DFT results

the reaction MoHOCl2* → MoOCl2* + H* on Mo(110)
functional: RPBE//rev-vdW-DF2
remark: a pose with a barely broken bond is lower; only an estimate, as no saddle converged
reaction barrier measured from the adsorbed reactant: 0.08 eV

SiH$_3$CH$_3$* → SiH$_2$CH$_3$* + H* on F-precovered, Si-terminated tetragonal MoSi$_2$(112) (14.5 F/nm²), lateral cell area: 1.24 nm²
functional: RPBE//rev-vdW-DF2
remark: the surface itself rearranges; the layer has a lower arrangement that the search missed; the layer rearranges into a higher form than its reference, and a lower one may exist; may include a further rebuilding of the surface; the reactant is unbound in this method, so this means little
reaction barrier measured from the adsorbed reactant: 1.46 eV